First-principles data

Within HSE06 with independent particles, at long wavelengths, Ti3Sn7O20 [Cmmm, #65] is found to have a HSE06 independent-particle birefringence in the long-wavelength limit of 0.115 and a static refractive index (HSE06, independent-particle approximation) of 2.03.
Within HSE06 with independent particles, at long wavelengths, RbLiCrO4 [P31c, #159] is found to have a HSE06 independent-particle birefringence in the long-wavelength limit of 0.001 and a static refractive index (HSE06, independent-particle approximation) of 1.80.
SnN2 [Pa-3, #205] was studied in HSE06 with independent particles, at long wavelengths, where its HSE06 independent-particle birefringence in the long-wavelength limit equals 0.000 and its static refractive index (HSE06, independent-particle approximation) equals 2.48.
MgIn2N2 [R-3m, #166] was studied in HSE06 with independent particles, at long wavelengths, where its HSE06 independent-particle birefringence in the long-wavelength limit equals 0.300 and its static refractive index (HSE06, independent-particle approximation) equals 2.78.
Within HSE06 with independent particles, at long wavelengths, Cu2GeTeSe2 [Cmc2_1, #36] is found to have a HSE06 independent-particle birefringence in the long-wavelength limit of 0.043 and a static refractive index (HSE06, independent-particle approximation) of 3.08.
Mg3NiO4 [Pm-3m, #221] was studied in HSE06 with independent particles, at long wavelengths, where its HSE06 independent-particle birefringence in the long-wavelength limit equals 0.000 and its static refractive index (HSE06, independent-particle approximation) equals 1.80.
Within HSE06 with independent particles, at long wavelengths, MgMo3S4 [P-1, #2] is found to have a HSE06 independent-particle birefringence in the long-wavelength limit of 0.168 and a static refractive index (HSE06, independent-particle approximation) of 3.41.
NdAg3Te3 [R-3, #148] was studied in HSE06 with independent particles, at long wavelengths, where its HSE06 independent-particle birefringence in the long-wavelength limit equals 0.084 and its static refractive index (HSE06, independent-particle approximation) equals 3.02.